Computed values

When a Si dangling bond (backed by two Si and one O) with added Br near the interface of HfO2/SiO2 on Si(001) (depth 0.6 Å in the Si, upper (001) face against SiO₂, interface 1) is calculated with DFT (r2SCAN) (remark: one site in one model; shallow levels aren't counted; a lower structure may be missing), the stable defect charge state q from VBM to CBM of Si is 0.00 e.